First-principles data

Crystal; Symmetry; Case; Method; Result
K2CaSiO4; #29; -; DFT-HSE06; calculated smallest direct band-gap energy E_g,dir 5.33 eV
ThTeSe; Pnma; -; r2SCAN+rVV10; "elastic shear modulus 38 GPa; elastic modulus (E) 99 GPa"
PrClF2; #11; -; DFT-r2SCAN; "volumetric mass density 4.87 g/cm3; ΔE vs. competing phases 6 meV per atom"
GeS; Pmc21; -; DFT-r2SCAN; magnetization M 0.00 μB/atom
Ba2Sr4AlSiO9F; #82; -; DFT-HSE06; calculated smallest direct band-gap energy E_g,dir 6.35 eV
BaCaZn; P4/nmm; -; DFT-r2SCAN; density of states at the Fermi energy 0.89 per eV per atom
La4Au9Ga24; C2/m; (110) surface; DFT-PBEsol; surface energy σ 0.84 J/m2
ZnGaSbTe; #25; -; r2SCAN+rVV10; calculated band-gap energy 0.15 eV
CeMgZr3N6(121) slab; #11; -; DFT-r2SCAN; surface energy σ 1.61 J/m2
ScZrCo2Si2; P21/m; (10-1) surface; DFT-r2SCAN; WF 3.38 eV
SnSiO2F4; #67; -; r2SCAN+rVV10; "volumetric mass density 2.77 g/cm3; ΔE vs. competing phases 105 meV per atom; E_coh 4.90 eV atom⁻¹"
lithium antimonate (LiSbO3); #161; -; DFT-r2SCAN; "volumetric mass density 5.74 g/cm3; ΔE vs. competing phases 20 meV per atom; E_coh 4.36 eV atom⁻¹"
NbRe2Al; #225; -; DFT-r2SCAN; "volumetric mass density 13.41 g/cm3; E_coh 6.50 eV atom⁻¹; density of states at the Fermi energy 0.731 per eV per atom"
LiNi2Ga3; #123; -; DFT-r2SCAN; "volumetric mass density 7.41 g/cm3; ΔE vs. competing phases 73 meV per atom; E_coh 3.57 eV atom⁻¹; density of states at the Fermi energy 0.25 per eV per atom"
Sn3S4; #14; -; HSE06+D3; "calculated smallest direct band-gap energy E_g,dir 1.45 eV; calculated E_g (with SOC) 1.28 eV; volumetric mass density 5.00 g/cm3; ΔE vs. competing phases 128 meV per atom"
RbCrO2(10-11) slab; #166; -; DFT-r2SCAN; r2SCAN energy change on adsorption of H2 without dissociation -0.14 eV